Simulation summary

| compound | symmetry | theory | remark | result |
|---|---|---|---|---|
| BiTe2 | C2/m | r²SCAN + spin-orbit coupling | The undoped crystal's own electrons and holes change the coefficient by 10 μV/K or more up to 10¹⁹ per cm³ at 300 K, up to 10¹⁹ at 600 K and up to 10²⁰ at 900 K, and the second set's often at heavier doping and lower temperature too. Those values hang on the gap, and on giving electrons and holes the same relaxation time. r2SCAN usually makes a gap too narrow. HSE06 gives these bands a gap of 0.15 eV | Seebeck coeff. (intrinsic, 3rd most conductive direction, 300 K) -10 μV K⁻¹; Seebeck coeff. (intrinsic, 3rd most conductive direction, 600 K) -58 μV K⁻¹; Seebeck coeff. (intrinsic, 3rd most conductive direction, 900 K) -79 μV K⁻¹ |
| Cd₂SnSiP₄ | I4̄ | r2SCAN | signs depend on the cell's orientation | piezoelectric modulus d14 3.4 pC/N; piezoelectric modulus d15 0.0 pC/N; piezoelectric modulus d31 -0.6 pC/N; piezoelectric modulus d36 0.0 pC/N |